At the DFT-PBE level, the InBAsBi (11-20) surface (R3m) (4.1 Å slab) shows a mean distance to the nearest neighbour of 2.251 Å, a distance between the film's outermost nuclei of 2.751 Å and a shortest distance between two atoms of 2.003 Å. At the rev-vdW-DF2 level, the rock salt scandium nitride (001) surface (6.8 Å slab) shows a surface energy of 1.50 J/m².